According to DD-PBE0 on HSE06 geometries, Ir_Hf in baddeleyite-type hafnium(IV) oxide (charge 0, spin 1/2, about C1 symmetry, nucleus: Hf with 7 O at 2.04 to 2.22 Å, 3.18 Å from the atom with the most spin) has an integrated spin magnetization in the atom's Voronoi volume of 0.002 electrons. According to r2SCAN on HSE06 geometries, the O_C-Sc_Si associate in 4H-carborundum (No. 186) (4H polytype, charge 0, spin 1/2, on the hexagonal site of C and the quasi-cubic site of Si, about C1 symmetry, nucleus: Si with 4 C at 1.83 to 1.90 Å, 3.06 Å from the atom with the most spin) has an integrated spin magnetization in the atom's Voronoi volume of 0.009 electrons.